Compound  System  Functional  Remark  Energy change of the reaction (products minus reactants) [eV]
O vacancy in the vicinity of the a-In3GaZn2O8/a-Al2O3 interface  2.2 Å into the amorphous Al2O3 from interface 1, total charge +1, reaction: H in the O vacancy → the vacancy + H on a nearby anion  hybrid DFT (HSE06)  one path at one site in one model; an end point may not be fully relaxed; the path dips below its start; the reactants have a lower arrangement; the products have a lower arrangement; not checked against measurements  0.23
dangling bond of N3≡Ga• type near the GaN(1-100)/SiO2 interface  0.7 Å into the GaN from interface 2, total charge 0, reaction: Ga• + H2 → Ga-H + H  r2SCAN+rVV10  one path at one site in one model; the end was held apart, and is no minimum; not checked against measurements  1.20